Calculated properties

Compound & Symmetry & Case & Method & Remark & Result & measured \\
\hline
InGa4Al3Se8 & P3m1 & In_Al[0] (site 3 of 3), 64-atom supercell & DD-RSH-CAM & - & calculated largest energy gap near the Fermi level 2.210 eV; calculated E_gap (HOMO-LUMO) 2.210 eV & - \\
Li2IrSi3(10-10) surface & P6_3/mmc & 4.3-Å-thick slab & HSE12 & - & calculated band-gap energy 0.00 eV & bulk Li2IrSi3 (phase not stated): band gap 0 eV (a metal, no gap) \\
KLi6BiO6 & R-3m & Si_Bi, 1-in-4 replacement & r2SCAN & - & calculated largest energy gap near the Fermi level 2.989 eV; calculated E_gap (HOMO-LUMO) 0.112 eV & - \\
hexagonal K3Bi & P63/mmc & (0001) surface, 16.3 Å film & r2SCAN & - & ionisation energy 2.39 eV & - \\
Zr3ZnIn2 & P4/mmm & H_i[0], 24-site supercell, all Δμ = 0 relative to the elemental phases & r2SCAN & doubtful & E_form 0.18 eV & - \\
Ta5VSn2 & P-4m2 & Mn substituting for V, 1 in 4 & SevenNet-0 (machine-learned potential) & - & substitutional energy 0.33 eV & - \\
Pt8Sb(100) surface & I4/mmm & 8.4-Å-thick slab & r2SCAN & - & γ_surf 1.89 J m-2 & - \\
Fe3C-type Pt3Si & - & Al_Si, 1-in-8 replacement & PBEsol & - & density of states within about 0.4 eV of the Fermi energy 0.341 states/eV per atom & - \\